Crystal  Case  Functional  Remark  Result
chlorine at the coincidence-lattice interface of iridium (111) with the titanium-terminated (111) face of TiN  one solute atom per 1.02 nm², with TiN strained 0.8% and 0.8% to fit a 16:13 surface-cell match at 13.9° rotation  DFT-r2SCAN  this method missed its lab check; an idealized interface, with no sites tried inside the TiN; the conductor would break within itself first  free-surface minus interface segregation energy per solute atom (Rice-Wang, negative = embrittling), with the solute on the Ir fracture surface -4.64 eV; ΔW_sep (solute on the Ir fracture surface) -0.73 J m-2
Mn substituting for Si at the (112)[1-10] symmetric tilt grain boundary in C11b MoSi2  one solute atom per 0.82 nm²  DFT-PBEsol  not checked against measurements  Rice-Wang change in work of separation per solute atom, solute at its most stable site on either fracture surface (negative if embrittling) 0.34 eV
interstitial N at the coincidence interface of tetragonal MoSi2(110) with N-terminated TiN(111)  one solute atom per 0.71 nm², matched at 4:9 surface cells, rotated by 0.1°, TiN strained by 0.9% and 0.6%  DFT-PBEsol  the same calculation in r2SCAN missed its lab check; an idealized interface, with no sites tried inside the TiN; the fracture surfaces are metastable  Rice-Wang change in work of separation per solute atom, solute on the MoSi₂ fracture surface (negative if embrittling) -1.57 eV
TiSi₂ (Strukturbericht C54), (131) twin boundary, C on Si site  one solute per 0.73 nm² of boundary, lattice parameters ordered a < b < c  DFT-r2SCAN  not checked against measurements  Rice-Wang change in work of separation per solute atom, solute at its most stable site on either fracture surface (negative if embrittling) -0.30 eV; areal change in separation energy caused by the solute, for the most favorable site on either fracture surface -0.07 J m-2; segregation energy at the free surface for the solute in its preferred site on either fracture surface, zero at a substitutional site in bulk TiSi₂ (negative = segregates) -1.82 eV
S occupying Si sites at the coincidence-lattice interface of tetragonal WSi₂(110) against Ta-terminated TaN(0001) (WC structure)  one solute atom per 0.71 nm², with TaN strained 3.1% and 2.3% to fit a 4:9 surface-cell match at 0.2° rotation  DFT-PBEsol  the same calculation in r2SCAN missed its lab check; an idealized interface, with no sites tried inside the TaN; the conductor would break within itself first  Rice-Wang change in work of separation per solute atom, solute on the WSi₂ fracture surface (negative if embrittling) -1.27 eV
Cu at the symmetric [12̄10] tilt grain boundary with (202̄1) boundary plane in hcp Ru  area per solute atom of 0.72 nm²  RPBE  only its sign in r2SCAN was checked against measurements  Rice-Wang change in work of separation per solute atom, solute at its most stable site on either fracture surface (negative if embrittling) -0.62 eV
interstitial N atom at the commensurate interface between the Si-terminated (111) surfaces of NiSi₂ and 3C-SiC  one solute atom per 1.13 nm², with SiC strained 2.9% and 2.9% to fit a 9:13 surface-cell match at 13.9° rotation  DFT-r2SCAN  this method missed its lab check; an idealized interface, with no sites tried inside the SiC; the conductor would break within itself first; includes a transfer of charge that parted faces wouldn't have  Rice-Wang change in work of separation per solute atom, solute on the SiC fracture surface (negative if embrittling) -0.57 eV; shift in the work of separation per unit interface area due to segregation, for cleavage leaving the solute on SiC -0.08 J m-2
interstitial F at the coincidence interface of B20 CoSi(001) with Ta-terminated WC-type TaN(0001)  one solute atom per 1.54 nm², matched at 8:21 surface cells, rotated by 0°, TaN strained by -0.5% and -1.5%  RPBE  the same calculation in r2SCAN missed its lab check; an idealized interface, with no sites tried inside the TaN; the interface was relaxed in a higher electronic state; the host has moments that may be an artifact; the conductor would break within itself first  Rice-Wang change in work of separation per solute atom, solute on the CoSi fracture surface (negative if embrittling) -2.52 eV
Sn at the [1̄11] Σ13 (431) symmetric tilt grain boundary in bcc Mo  area per solute atom of 1.01 nm²  RPBE  only its sign in r2SCAN was checked against measurements  Rice-Wang change in work of separation per solute atom, solute at its most stable site on either fracture surface (negative if embrittling) -1.86 eV
carbon at the Σ19 (331)[11̄0] symmetric tilt grain boundary in face-centered cubic copper  area per solute atom of 1.11 nm²  DFT-PBEsol  only its sign in r2SCAN was checked against measurements  Rice-Wang change in work of separation per solute atom, solute at its most stable site on either fracture surface (negative if embrittling) 0.37 eV
Ag replacing Al at the (101)[010] STGB in θ-CuAl₂  area per solute atom of 0.92 nm²  DFT-r2SCAN  not checked against measurements; a lower structure of the clean boundary exists  Rice-Wang change in work of separation per solute atom, solute at its most stable site on either fracture surface (negative if embrittling) 0.13 eV; areal change in separation energy caused by the solute, for the most favorable site on either fracture surface 0.02 J m-2; segregation energy at the free surface for the solute in its preferred site on either fracture surface, zero at a substitutional site in bulk CuAl₂ (negative = segregates) -0.13 eV
H at the coincidence-site interface joining Mo(001) to TiN(001)  one solute atom per 0.79 nm², with TiN strained -0.7% and -0.7% to fit a 8:9 surface-cell match at 45° rotation  RPBE  the same calculation in r2SCAN missed its lab check; an idealized interface, with no sites tried inside the TiN  Rice-Wang change in work of separation per solute atom, solute on the TiN fracture surface (negative if embrittling) 0.37 eV
cobalt at the coincidence-lattice interface of copper (111) with the nitrogen-terminated (111) face of TiN  one solute atom per 0.66 nm², with TiN strained -2.4% and -2.4% to fit a 4:3 surface-cell match at 30° rotation  DFT-PBEsol  the same calculation in r2SCAN missed its lab check; an idealized interface, with no sites tried inside the TiN  Rice-Wang change in work of separation per solute atom, solute on the TiN fracture surface (negative if embrittling) -0.93 eV
Co at the Cu/TaN coincidence phase boundary, (111) plane of Cu against the N-terminated (0001) plane of WC-type TaN  one solute atom per 0.66 nm², with TaN strained -0.6% and -0.6% to fit a 4:3 surface-cell match at 30° rotation  DFT-PBEsol  the same calculation in r2SCAN missed its lab check; an idealized interface, with no sites tried inside the TaN; the fracture surfaces are metastable  Rice-Wang change in work of separation per solute atom, solute on the TaN fracture surface (negative if embrittling) -0.25 eV
O at the symmetric [12̄10] tilt grain boundary with (101̄2) boundary plane in hcp Ti  area per solute atom of 0.81 nm²  RPBE  only its sign in r2SCAN was checked against measurements; the host has moments that may be an artifact  Rice-Wang change in work of separation per solute atom, solute at its most stable site on either fracture surface (negative if embrittling) -0.12 eV
F solute at the CSL-matched Mo(110)‖Ti(0001) interface  solute coverage 1 atom per 1.05 nm², 15:14 coincidence cell, 0.4° rotation, Ti strained 1.4% and -0.6%  RPBE  the same calculation in r2SCAN missed its lab check; an idealized interface, with no sites tried inside the Ti; the partner has distorted; a lower, rearranged form isn't counted; the host has moments that may be an artifact  free-surface minus interface segregation energy per solute atom (Rice-Wang, negative = embrittling), with the solute on the Ti fracture surface -2.11 eV